formula & case & theory & remark & binding energy E$_{b}$ of the hafnium 4f7/2 level with respect to the vacuum level of the surface without adsorbates (calibrated to one measured line) [eV] \\
\hline
hydroxylated monoclinic HfO2(001), with 7.6 bridging OH per nm² & surface Hf atom (bonded to 6 O; 1.5 Å below the adsorbate-free surface's top heavy atom) beside the adsorbed product of the step O-H* + (O)2Hf(NEtMe)2* → (O)3Hf(NEtMe)* + HNEtMe (earlier: Hf(NEtMe)4 binds at O-H and loses NEtMe as HNEtMe, then the grafted group loses NEtMe as HNEtMe to another O-H), coverage 0.95 per nm² & r2SCAN ΔSCF on r2SCAN+rVV10 geometries & its lab check passed, but had no case like this; its calibration, in a metal, may not carry over; the product may have lower forms; less sure for a transition metal in a compound & 20.94 \\